## Mo2TaSi2C5 (P3m1)
DFT (r2SCAN) results
density: 6.735 g/cm³
mean distance to the nearest neighbour: 1.959 Å
lattice constant a: 3.183 Å
lattice constant c: 13.75 Å
mean distance from the Ta site to its 4 nearest neighbours: 2.060 Å

## TiHf3CN3 (P4/mmm)
DFT (r2SCAN) results
density: 11.66 g/cm³
mean distance to the nearest neighbour: 2.211 Å
lattice constant a: 3.166 Å
lattice constant c: 9.060 Å
mean distance from the Ti site to its 6 nearest neighbours: 2.249 Å

## Cd4SSe2Te (R3m)
DFT (r2SCAN) results
density: 6.772 g/cm³
mean distance to the nearest neighbour: 2.837 Å
lattice constant a: 4.040 Å
lattice constant c: 39.93 Å
mean distance from the Cd site to its 6 nearest neighbours: 2.867 Å

## TlAg2PBr6 (R-3)
DFT (r2SCAN) results
density: 4.888 g/cm³
mean distance to the nearest neighbour: 2.726 Å
lattice constant a: 6.985 Å
lattice constant c: 22.44 Å
mean distance from the Ag site to its 6 nearest neighbours: 2.882 Å

## SnMoScN (P6_3mc)
DFT (r2SCAN) results
density: 7.315 g/cm³
mean distance to the nearest neighbour: 2.342 Å
lattice constant a: 3.237 Å
lattice constant c: 13.69 Å
mean distance from the Mo site to its 3 nearest neighbours: 2.165 Å

## AlIn2N3 (Pm)
hybrid DFT (HSE06) results
density: 6.078 g/cm³
mean distance to the nearest neighbour: 1.998 Å
lattice constant a: 5.860 Å
lattice constant b: 3.364 Å
lattice constant c: 8.278 Å
β of the conventional cell: 90.23 °

## Lu4Ca3O9 (R32)
hybrid DFT (HSE06) results
density: 6.897 g/cm³
mean distance to the nearest neighbour: 2.190 Å
lattice constant a: 5.721 Å
lattice constant c: 24.57 Å
mean distance from the Ca site to its first shell of neighbours: 2.411 Å

## InAgAs2 (P2/m)
DFT (r2SCAN) results
density: 6.793 g/cm³
mean distance to the nearest neighbour: 2.602 Å
lattice constant a: 4.777 Å
lattice constant b: 3.943 Å
lattice constant c: 5.017 Å
β of the conventional cell: 105.5 °

## Pb4SrBaTe6 (C2/m)
hybrid DFT (HSE06) results
density: 6.856 g/cm³
mean distance to the nearest neighbour: 3.242 Å
lattice constant a: 8.140 Å
lattice constant b: 14.13 Å
lattice constant c: 8.125 Å
β of the conventional cell: 109.4 °

## VScO4 (Cmcm)
DFT (r2SCAN) results
density: 3.379 g/cm³
mean distance to the nearest neighbour: 1.772 Å
lattice constant a: 5.696 Å
lattice constant b: 8.438 Å
lattice constant c: 6.539 Å
shortest distance from V to another atom: 1.668 Å
measured: VScO4 (I41/amd): density 3600 kg/m³

## PdRhLa2 (P4/mmm)
DFT (r2SCAN) results
density: 8.511 g/cm³
mean distance to the nearest neighbour: 3.116 Å
lattice constant a: 3.627 Å
lattice constant c: 7.226 Å
mean distance from the Rh site to its 8 nearest neighbours: 3.094 Å

## ZnAuCuSiSe4 (I-4)
DFT (r2SCAN) results
density: 6.193 g/cm³
mean distance to the nearest neighbour: 2.380 Å
lattice constant a: 5.652 Å
lattice constant c: 11.25 Å
mean distance from the Si site to its 4 nearest neighbours: 2.312 Å

## Ga3In2Sb3As2 (R3m)
DFT (r2SCAN) results
density: 5.501 g/cm³
mean distance to the nearest neighbour: 2.605 Å
lattice constant a: 4.331 Å
lattice constant c: 53.18 Å
mean distance from the Sb site to its 4 nearest neighbours: 2.692 Å

## Sc2ZnLi2Se4S (Cm)
DFT (r2SCAN) results
density: 3.450 g/cm³
mean distance to the nearest neighbour: 2.463 Å
lattice constant a: 21.40 Å
lattice constant b: 4.123 Å
lattice constant c: 5.864 Å
β of the conventional cell: 105.8 °

## Al2Ni3ZnTi2 (P-4m2)
DFT (r2SCAN) results
density: 6.261 g/cm³
mean distance to the nearest neighbour: 2.546 Å
lattice constant a: 4.184 Å
lattice constant c: 5.926 Å
mean distance from the Zn site to its 8 nearest neighbours: 2.593 Å

## BiSb3Te4I4 (P3m1)
r²SCAN+D3(BJ) results
density: 5.962 g/cm³
mean distance to the nearest neighbour: 3.049 Å
lattice constant a: 8.579 Å
lattice constant c: 6.957 Å
mean distance from Bi to its 6 nearest neighbours: 3.138 Å
mean distance from Sb to its 6 nearest neighbours: 3.105 Å

## Al2ZnSrO5 (C2)
DFT (r2SCAN) results
density: 4.362 g/cm³
mean distance to the nearest neighbour: 1.853 Å
lattice constant a: 7.085 Å
lattice constant b: 10.05 Å
lattice constant c: 3.137 Å
β of the conventional cell: 102.1 °

## PdCsH3 (P6_3/mmc)
DFT-PBEsol results
density: 4.583 g/cm³
mean distance to the nearest neighbour: 2.069 Å
lattice constant a: 6.222 Å
lattice constant c: 5.237 Å
mean distance from the Cs site to its 6 nearest neighbours: 3.163 Å

## Ag4OSe (P4mm)
hybrid DFT (HSE06) results
density: 6.190 g/cm³
mean distance to the nearest neighbour: 2.214 Å
lattice constant a: 5.883 Å
lattice constant c: 4.081 Å
mean distance from the O site to its 4 nearest neighbours: 2.156 Å

## Na2InGaS4 (I-4)
DFT (r2SCAN) results
density: 3.024 g/cm³
mean distance to the nearest neighbour: 2.429 Å
lattice constant a: 6.400 Å
lattice constant c: 9.618 Å
mean distance from the Na site to its 4 nearest neighbours: 2.777 Å

## GdB6 (Pm-3m)
DFT-PBEsol results
density: 5.400 g/cm³
mean distance to the nearest neighbour: 1.824 Å
lattice constant a: 4.088 Å
mean distance from the Gd site to its 24 nearest neighbours: 3.003 Å
measured: density 5.309 g/cm³, a = 4.13 Å (CaB6 type (D21))

## CdMgRb2F6 (Fm-3m), (001)-plane biaxial strain: +1.5%
DFT (r2SCAN) results
density: 4.550 g/cm³
mean distance to the nearest neighbour: 2.226 Å
shortest distance from F to its first shell of neighbours: 1.982 Å
longest distance from F to its first shell of neighbours: 2.260 Å
strain normal to the (001) plane: -0.904 %

## HgRbTlTe (F-43m)
hybrid DFT (HSE06) results
density: 6.957 g/cm³
mean distance to the nearest neighbour: 3.632 Å
lattice constant a: 8.388 Å
mean distance from the Tl site to its 8 nearest neighbours: 3.632 Å

## CdMnCl2 (C2/m)
DFT-PBEsol results
density: 4.040 g/cm³
mean distance to the nearest neighbour: 2.726 Å
lattice constant a: 5.989 Å
lattice constant b: 3.515 Å
lattice constant c: 9.529 Å
β of the conventional cell: 102.5 °